DFT results

| crystal | space group | system | functional | remark | net magnetization [μB/atom] |
|---|---|---|---|---|---|
| FeIn2 | #69 | on the lattice of FeSn2 | HSE | - | 0.00 |
| VClBr3 | #31 | at 4 GPa | sX-LDA | - | 0.20 |
| Ga2FeAsS3 | Cm | - | r²SCAN | not the ground state | 0.71 |
| Fe2CoPt3 | #10 | - | HSE | - | 1.76 |
| PrIrPt | #74 | -3% uniaxial strain along [100] | GGA-PBEsol | doubtful | 0.67 |
| Sc3CoNi2 | P4/mmm | - | GGA-PBEsol | - | 0.04 |
| TbSBr | #59 | - | rVV10 | not the ground state | 2.00 |
| NbCoNiAl | #216 | +2% uniaxial strain along [111], other dimensions held | WC | - | 0.19 |
| BaFeAsO6 | #149 | on the lattice of BaRuAsO6 | r²SCAN | - | 0.33 |
| In2MnCdF6 | #225 | - | HSE | not the ground state | 0.50 |
| L10 MnNi | P4/mmm | - | r²SCAN | - | 2.40 |
| CuSnO3 | Pmma | - | r²SCAN+D3(BJ) | - | 0.20 |